band alignment in G0W0 (on r²SCAN's bands) run on Ba3 O7 Sr4 (01-114) (R-3m) finished: ionisation energy of the most stable surface (G₀W₀) = 5.06 eV, electron affinity χ at the G_0W_0 level = 0.37 eV
band alignment in G0W0 (on r²SCAN's bands) run on Bi3 Nb1 O7 (001) (C2221) (remark: from the mean of two faces 1.1 eV apart; about 1.3 eV less on a face of like energy) finished: ionisation energy of the most stable surface (G₀W₀) = 6.05 eV, electron affinity χ at the G_0W_0 level = 2.86 eV
band alignment in G0W0 (on r²SCAN's bands) run on B3 Bi1 Cd4 O10 (20-1) (Cm) (remark: from the mean of two faces 0.3 eV apart) finished: ionisation energy of the most stable surface (G₀W₀) = 6.83 eV, EA (G0W0, most stable surface) = 2.79 eV
band alignment in G0W0 (on r²SCAN's bands) run on As1 F6 Na1 (100) (Fm-3m) finished: ionisation energy of the most stable surface (G₀W₀) = 13.57 eV, EA (G0W0, most stable surface) = 1.89 eV
G0W0 from r²SCAN, with the vacuum from r²SCAN run on Ga1 O3 Si1 (100) (C2/c) finished: ionisation energy of the most stable surface (G₀W₀) = 7.04 eV, EA (G0W0, most stable surface) = 1.56 eV
band alignment in G0W0 (on r²SCAN's bands) run on In1 Mg2 N4 Sb1 (010) (Pmn21) finished: ionisation energy of the most stable surface (G₀W₀) = 6.25 eV, electron affinity χ at the G_0W_0 level = 3.70 eV
band alignment in G0W0 (on r²SCAN's bands) run on Cl1 F2 Ho1 (210) (Pnma) (remark: 4f levels left out) finished: ionisation energy of the most stable surface (G₀W₀) = 10.14 eV, EA (G0W0, most stable surface) = 1.41 eV
band alignment in G0W0 (on r²SCAN's bands) run on BaSm2O4 (Pnma), (001) surface (remark: 4f levels left out) finished: ionisation energy of the most stable surface (G₀W₀) = 6.18 eV, electron affinity χ at the G_0W_0 level = 0.98 eV
band alignment in G0W0 (on r²SCAN's bands) run on In2 Se3 Zr1 (10-1) (P21/m) (remark: about 0.4 eV less on a face of like energy) finished: ionisation energy of the most stable surface (G₀W₀) = 5.22 eV, electron affinity χ at the G_0W_0 level = 4.64 eV
band alignment in G0W0 (on r²SCAN's bands) run on perovskite NdLuO3 (100) (remark: about 0.3 eV more on a face of like energy; 4f levels left out) finished: ionisation energy of the most stable surface (G₀W₀) = 7.18 eV, electron affinity χ at the G_0W_0 level = 0.27 eV
band alignment in G0W0 (on r²SCAN's bands) run on Bi3AlO6 (Cmc21), (110) surface (remark: the crystal distorts in a learned potential) finished: ionisation energy of the most stable surface (G₀W₀) = 6.53 eV, electron affinity χ at the G_0W_0 level = 2.74 eV
band alignment in G0W0 (on r²SCAN's bands) run on Ba1 Na1 O7 Sc1 Si2 (001) (P21/m) (remark: about 1.0 eV less on a face of like energy) finished: ionisation energy of the most stable surface (G₀W₀) = 8.23 eV, EA (G0W0, most stable surface) = 0.69 eV
band alignment in G0W0 (on r²SCAN's bands) run on BaTe3 (P-421m), (100) surface finished: ionisation energy of the most stable surface (G₀W₀) = 6.11 eV, EA (G0W0, most stable surface) = 4.46 eV
band alignment in G0W0 (on r²SCAN's bands) run on Na2Y2B2TeO10 (P21/c), (010) surface finished: ionisation energy of the most stable surface (G₀W₀) = 7.46 eV, electron affinity χ at the G_0W_0 level = 1.23 eV
band alignment in G0W0 (on r²SCAN's bands) run on B3 AlP (110) finished: ionisation energy of the most stable surface (G₀W₀) = 6.73 eV
band alignment in G0W0 (on r²SCAN's bands) run on Al1 As3 O6 (100) (Cmc21) (remark: the crystal distorts in a learned potential) finished: ionisation energy of the most stable surface (G₀W₀) = 8.58 eV, electron affinity χ at the G_0W_0 level = 3.03 eV